Simulation summary

HSE06-D3(BJ)//r²SCAN+rVV10 with a CCSD(T) cluster correction run on α-cristobalite SiO2(101) with 4.9 single silanols per nm², reaction O-Si(OEt)3* + NH2 → O-Si(OEt)2(OCHMe)* + NH3 (hydrogen abstraction by a radical; following O-H* + Si(OEt)4 → O-Si(OEt)3* + EtOH; the grafted Si is bonded to one O of the surface), 1.63 nm² cell (remark: not checked against measurements; depends by tenths of an eV on whether the radical is hydrogen-bonded; depends on whether the radical takes a hydrogen bond) finished: transition-state energy above the adsorbed reactants = 0.49 eV, energy of the transition state with respect to the infinitely separated reactants = 0.35 eV, reverse barrier from the adsorbed products = 0.97 eV, overall barrier E_b (biggest climb from any state to a downstream state, up to and including desorption) = 0.49 eV